Relaxed structures from a DFT study of the etch step (*N)2(*NH)SiF + HCl(g) → (*N)(*NH)SiClF + *NH (HCl breaking the Si-N back bond (to *N)) on β-Si3N4(0001) with 6.0 OH and 6.0 NH per nm²

They can include metastable forms, forms that only their symmetry keeps from distorting, and reference structures, such as a clean host or a free molecule. Many lattices were held, and may come from another functional. Learned potentials proposed many of the starting structures, and made any amorphous part.

A slab (1 Cl, 1 F, 36 H, 60 N, 8 O and 45 Si atoms), relaxed in r2SCAN+rVV10 with the first 60 atoms held:
151
Lattice="13.1581 0 0 -6.5791 11.3953 0 0 0 25" pbc="T T F"
H 10.907 0.976 6
H 6.859 1.361 6
H 1.971 1.461 6
H 4.328 4.775 6
H 0.28 5.159 6
H 8.55 5.26 6
H -2.251 8.573 6
H 6.859 8.958 6
H 1.971 9.058 6
H 4.546 1.866 6.36
H -0.657 2.727 6.36
H 9.269 3.005 6.359
H -2.033 5.664 6.36
H 5.922 6.525 6.36
H 2.689 6.803 6.359
H 4.546 9.463 6.36
H -0.657 10.323 6.36
H -3.89 10.602 6.359
N 8.772 0 7.197
Si 10.487 0.212 7.197
Si 7.731 1.379 7.197
Si 1.52 2.207 7.197
N -0.203 2.392 7.197
N 4.609 2.426 7.197
N 8.752 2.779 7.197
N 2.193 3.798 7.197
Si 3.908 4.011 7.197
Si 1.152 5.177 7.197
Si 8.099 6.006 7.197
N -1.97 6.225 7.197
N 6.376 6.191 7.197
N 2.173 6.577 7.197
N -4.386 7.597 7.197
Si -2.672 7.809 7.197
Si 7.731 8.975 7.197
Si 1.52 9.804 7.197
N -0.203 9.989 7.197
N 4.609 10.023 7.197
N -4.406 10.375 7.197
N 4.386 0 8.649
N 10.985 1.02 8.649
N 1.97 1.372 8.649
N 6.783 1.406 8.649
Si 5.059 1.591 8.649
Si -1.152 2.42 8.649
Si 9.251 3.586 8.649
N -2.193 3.799 8.649
N 4.406 4.818 8.649
N 0.203 5.205 8.649
N 8.549 5.171 8.649
Si -1.52 5.389 8.649
Si 5.427 6.218 8.649
Si 2.672 7.384 8.649
N 4.386 7.597 8.649
N -2.173 8.617 8.649
N 1.97 8.969 8.649
N 6.782 9.003 8.649
Si 5.059 9.188 8.649
Si -1.152 10.017 8.649
Si -3.908 11.183 8.649
N 8.772 0.004 10.123
Si 10.491 0.198 10.09
Si 7.738 1.393 10.098
Si 1.511 2.214 10.09
N -0.218 2.393 10.1
N 4.614 2.41 10.098
N 8.766 2.791 10.1
N 2.195 3.801 10.111
Si 3.915 4 10.099
Si 1.159 5.188 10.096
Si 8.08 6.008 10.097
N -1.965 6.207 10.098
N 6.355 6.192 10.101
N 2.178 6.593 10.102
N -4.384 7.594 10.112
Si -2.665 7.796 10.099
Si 7.741 8.982 10.096
Si 1.505 9.808 10.101
N -0.221 9.996 10.102
N 4.617 10.01 10.096
N -4.397 10.389 10.1
N 10.993 1.004 11.54
N 1.956 1.384 11.543
N 6.796 1.428 11.549
N 0.211 5.184 11.537
N 8.519 5.175 11.547
N -2.165 8.595 11.548
N 6.797 8.996 11.54
Si 5.071 1.588 11.562
Si -1.164 2.412 11.558
Si 9.241 3.61 11.561
N 4.408 4.797 11.55
Si -1.502 5.388 11.562
Si 5.407 6.207 11.567
Si 2.657 7.404 11.569
N 1.959 8.99 11.556
Si 5.084 9.178 11.552
Si -1.168 10.002 11.568
Si -3.921 11.193 11.569
N 4.382 0.001 11.667
N 10.963 3.798 11.668
N 4.38 7.601 11.656
N 2.121 6.541 12.931
N 4.579 10.054 12.945
N -4.456 10.34 12.943
Si 10.464 0.215 12.979
Si 7.725 1.366 13.013
Si 1.532 2.231 12.976
N -0.177 2.398 12.991
N 4.553 2.455 12.957
N 8.752 2.737 12.965
Si 3.877 4.041 13.023
Si 1.141 5.169 13.009
Si 8.111 6.018 13.014
N 6.406 6.208 12.97
N -2.014 6.251 12.959
Si -2.695 7.829 13.019
Si 7.724 8.954 13.014
Si 1.54 9.811 13.019
N -0.159 10.015 12.969
N 2.178 3.8 13.133
N 8.768 7.595 13.13
N 8.773 0.01 13.157
H 9.513 2.67 13.64
H -0.447 3.167 13.612
H -2.463 5.63 13.633
H 6.095 6.912 13.643
H 4.2 9.421 13.646
H -0.485 10.705 13.646
H 4.159 1.828 13.654
H 2.514 6.869 13.807
H -3.905 10.514 13.778
F 2.033 1.393 14.242
H 11.875 1.424 14.153
O 10.965 1.08 14.302
O 6.755 1.331 14.326
H 6.049 1.995 14.274
H 8.422 4.246 14.261
O 0.164 5.096 14.317
H 5.261 5.179 14.272
O 8.638 5.191 14.321
H -0.537 5.768 14.282
O -2.226 8.664 14.336
H -1.297 8.936 14.284
O 2.065 8.945 14.308
O 6.77 8.867 14.337
O 4.351 4.849 14.35
H 6.123 9.58 14.423
H 2.361 9.461 15.074
H 10.758 0.07 15.644
Cl 3.985 10.452 16.476

A slab (1 Cl, 1 F, 36 H, 60 N, 8 O and 45 Si atoms), relaxed in r2SCAN+rVV10 with the first 60 atoms held:
151
Lattice="13.1581 0 0 -6.5791 11.3953 0 0 0 25" pbc="T T F"
H 10.907 0.976 6
H 6.859 1.361 6
H 1.971 1.461 6
H 4.328 4.775 6
H 0.28 5.159 6
H 8.55 5.26 6
H -2.251 8.573 6
H 6.859 8.958 6
H 1.971 9.058 6
H 4.546 1.866 6.36
H -0.657 2.727 6.36
H 9.269 3.005 6.359
H -2.033 5.664 6.36
H 5.922 6.525 6.36
H 2.689 6.803 6.359
H 4.546 9.463 6.36
H -0.657 10.323 6.36
H -3.89 10.602 6.359
N 8.772 0 7.197
Si 10.487 0.212 7.197
Si 7.731 1.379 7.197
Si 1.52 2.207 7.197
N -0.203 2.392 7.197
N 4.609 2.426 7.197
N 8.752 2.779 7.197
N 2.193 3.798 7.197
Si 3.908 4.011 7.197
Si 1.152 5.177 7.197
Si 8.099 6.006 7.197
N -1.97 6.225 7.197
N 6.376 6.191 7.197
N 2.173 6.577 7.197
N -4.386 7.597 7.197
Si -2.672 7.809 7.197
Si 7.731 8.975 7.197
Si 1.52 9.804 7.197
N -0.203 9.989 7.197
N 4.609 10.023 7.197
N -4.406 10.375 7.197
N 4.386 0 8.649
N 10.985 1.02 8.649
N 1.97 1.372 8.649
N 6.783 1.406 8.649
Si 5.059 1.591 8.649
Si -1.152 2.42 8.649
Si 9.251 3.586 8.649
N -2.193 3.799 8.649
N 4.406 4.818 8.649
N 0.203 5.205 8.649
N 8.549 5.171 8.649
Si -1.52 5.389 8.649
Si 5.427 6.218 8.649
Si 2.672 7.384 8.649
N 4.386 7.597 8.649
N -2.173 8.617 8.649
N 1.97 8.969 8.649
N 6.782 9.003 8.649
Si 5.059 9.188 8.649
Si -1.152 10.017 8.649
Si -3.908 11.183 8.649
Si 10.494 0.2 10.105
Si 7.744 1.384 10.096
Si 1.505 2.212 10.088
N -0.215 2.39 10.1
N 4.616 2.414 10.101
N 8.756 2.791 10.1
Si 3.916 3.999 10.09
Si 1.156 5.195 10.103
Si 8.092 6.006 10.108
N -1.957 6.214 10.096
N 6.361 6.188 10.095
N 2.181 6.59 10.097
N -4.386 7.597 10.105
Si -2.669 7.799 10.097
Si 7.738 8.983 10.098
Si 1.504 9.808 10.094
N -0.22 9.985 10.096
N 4.617 10.01 10.095
N -4.404 10.397 10.1
N 2.196 11.393 10.109
N 2.192 3.803 10.168
N 2.007 1.402 11.536
N 6.802 1.376 11.545
Si 5.091 1.569 11.549
N 4.39 4.828 11.53
Si 2.674 7.417 11.547
N -2.189 8.603 11.541
N 1.944 8.973 11.541
N 6.796 9.007 11.539
N 10.989 0.996 11.559
Si -1.177 2.404 11.558
Si 9.237 3.605 11.568
N 10.962 3.796 11.624
N 0.215 5.211 11.562
N 8.529 5.184 11.563
Si -1.528 5.386 11.565
Si 5.424 6.232 11.555
N 4.386 7.608 11.646
Si 5.083 9.197 11.562
Si -1.166 9.986 11.56
Si -3.899 11.184 11.566
N -2.185 11.386 11.647
N -0.135 2.43 12.922
N 4.607 2.465 12.922
N 8.745 2.712 12.932
N -2.014 6.268 12.933
N 2.194 6.532 12.941
N -4.456 10.361 12.945
Si 10.487 0.228 13.045
Si 7.746 1.35 12.995
Si 1.511 2.156 12.97
Si 4.014 4.03 12.988
Si 1.087 5.253 13.03
Si 8.106 6.01 13.045
N 6.397 6.219 12.964
Si -2.705 7.823 13.016
Si 7.724 8.967 13.015
Si 1.54 9.809 13.008
N -0.163 9.985 12.957
N 4.563 10.042 12.954
N 8.757 7.605 13.118
N 2.199 11.384 13.13
N 2.223 3.807 13.291
H 2.928 6.501 13.646
H 6.09 6.932 13.629
H -0.511 10.65 13.645
H 4.165 9.417 13.653
H 4.886 2.036 13.8
H -0.616 2.703 13.782
H 9.156 3.055 13.797
H -2.068 5.695 13.776
H -3.892 10.519 13.775
O 6.713 1.326 14.29
F 1.997 1.433 14.297
H 2.223 3.813 14.324
O -2.25 8.659 14.34
H -1.306 8.868 14.33
O 6.755 8.913 14.329
O 2.045 8.998 14.337
H 6.111 9.637 14.348
O 11.069 0.891 14.395
O 4.372 4.837 14.352
H 5.294 5.149 14.36
O 8.371 5.168 14.397
H 1.753 8.077 14.359
O 0.35 5.31 14.451
H 10.874 1.789 14.726
H -0.443 4.801 14.751
H 9.247 4.971 14.778
H 7.143 1.141 15.132
Cl -2.139 3.843 15.285

A slab (1 Cl, 1 F, 36 H, 60 N, 8 O and 45 Si atoms), relaxed in r2SCAN+rVV10 with the first 60 atoms held:
151
Lattice="13.1581 0 0 -6.5791 11.3953 0 0 0 25" pbc="T T F"
H 10.907 0.976 6
H 6.859 1.361 6
H 1.971 1.461 6
H 4.328 4.775 6
H 0.28 5.159 6
H 8.55 5.26 6
H -2.251 8.573 6
H 6.859 8.958 6
H 1.971 9.058 6
H 4.546 1.866 6.36
H -0.657 2.727 6.36
H 9.269 3.005 6.359
H -2.033 5.664 6.36
H 5.922 6.525 6.36
H 2.689 6.803 6.359
H 4.546 9.463 6.36
H -0.657 10.323 6.36
H -3.89 10.602 6.359
N 8.772 0 7.197
Si 10.487 0.212 7.197
Si 7.731 1.379 7.197
Si 1.52 2.207 7.197
N -0.203 2.392 7.197
N 4.609 2.426 7.197
N 8.752 2.779 7.197
N 2.193 3.798 7.197
Si 3.908 4.011 7.197
Si 1.152 5.177 7.197
Si 8.099 6.006 7.197
N -1.97 6.225 7.197
N 6.376 6.191 7.197
N 2.173 6.577 7.197
N -4.386 7.597 7.197
Si -2.672 7.809 7.197
Si 7.731 8.975 7.197
Si 1.52 9.804 7.197
N -0.203 9.989 7.197
N 4.609 10.023 7.197
N -4.406 10.375 7.197
N 4.386 0 8.649
N 10.985 1.02 8.649
N 1.97 1.372 8.649
N 6.783 1.406 8.649
Si 5.059 1.591 8.649
Si -1.152 2.42 8.649
Si 9.251 3.586 8.649
N -2.193 3.799 8.649
N 4.406 4.818 8.649
N 0.203 5.205 8.649
N 8.549 5.171 8.649
Si -1.52 5.389 8.649
Si 5.427 6.218 8.649
Si 2.672 7.384 8.649
N 4.386 7.597 8.649
N -2.173 8.617 8.649
N 1.97 8.969 8.649
N 6.782 9.003 8.649
Si 5.059 9.188 8.649
Si -1.152 10.017 8.649
Si -3.908 11.183 8.649
N 8.774 0.001 10.113
Si 10.494 0.201 10.108
Si 7.745 1.389 10.099
Si 1.505 2.212 10.089
N -0.215 2.388 10.099
N 4.62 2.413 10.103
N 8.759 2.794 10.101
Si 3.915 3.996 10.089
Si 1.154 5.196 10.104
Si 8.089 6.006 10.103
N -1.958 6.211 10.097
N 6.359 6.187 10.094
N 2.177 6.591 10.096
N -4.386 7.595 10.105
Si -2.667 7.797 10.099
Si 7.74 8.984 10.097
Si 1.504 9.81 10.094
N -0.22 9.99 10.096
N 4.614 10.01 10.092
N -4.4 10.397 10.101
N 2.191 3.803 10.167
N 2.01 1.405 11.535
N 4.388 4.822 11.53
Si 5.417 6.226 11.548
Si 2.668 7.417 11.546
N -2.184 8.599 11.545
N 1.944 8.977 11.541
N 6.794 9.008 11.535
Si 5.081 9.184 11.549
N 10.994 0.99 11.568
N 6.815 1.409 11.561
Si 5.097 1.575 11.557
Si -1.172 2.4 11.56
Si 9.242 3.611 11.568
N 10.964 3.793 11.625
N 0.212 5.214 11.562
N 8.513 5.177 11.559
Si -1.529 5.387 11.572
N 4.381 7.599 11.632
Si -1.163 9.985 11.562
Si -3.894 11.189 11.565
N -2.178 11.39 11.649
N -0.135 2.428 12.922
N 4.606 2.469 12.928
N -2.031 6.257 12.94
N 2.189 6.535 12.941
N 4.552 10.008 12.939
N -4.457 10.37 12.943
Si 7.766 1.36 13.008
Si 1.509 2.156 12.97
N 8.768 2.74 12.97
Si 4.004 4.032 12.991
Si 1.079 5.258 13.035
Si 8.104 6.03 13.027
N 6.389 6.223 12.96
Si -2.709 7.818 13.02
Si 7.719 8.98 13.012
Si 1.547 9.819 13.009
N -0.154 9.996 12.954
Si 10.513 0.198 13.053
N 8.748 7.618 13.111
N 2.215 11.394 13.136
N 2.217 3.809 13.294
H 2.92 6.508 13.649
H 6.09 6.948 13.615
H 4.173 9.384 13.648
H 9.486 2.825 13.699
H -0.516 10.64 13.653
H 4.853 2.026 13.809
H -0.615 2.748 13.775
H -2.212 5.662 13.752
H -3.895 10.525 13.775
O 6.733 1.339 14.303
F 2.006 1.434 14.294
H 2.213 3.815 14.327
O 4.367 4.851 14.347
H 5.276 5.202 14.32
O -2.261 8.67 14.337
O 6.754 8.923 14.328
O 2.046 9.007 14.339
O 11.109 0.796 14.417
O 0.336 5.315 14.449
O 8.549 5.301 14.399
H 1.743 8.089 14.365
H -1.31 8.836 14.364
H 6.12 9.654 14.367
H 8.512 4.341 14.452
H -0.443 4.775 14.743
H 11.048 1.71 14.776
H 7.163 1.113 15.135
Cl -2.025 3.647 15.251
